First-principles data

Calculations on the W_Cu–S_Cu defect pair in copper (Cu) (Fm-3m) (108-site supercell, pair separation 2.38 Å, lattice-site separation 2.53 Å, 4 common host neighbors) with PBEsol on rescaled r²SCAN geometries (remark: the same calculation in r2SCAN missed its lab check on indium's pairs in Cu and Ag; the interaction reaches far, so further shells and periodic images may matter) yield an E_bind (> 0 attractive, < 0 repulsive) of 0.251 eV.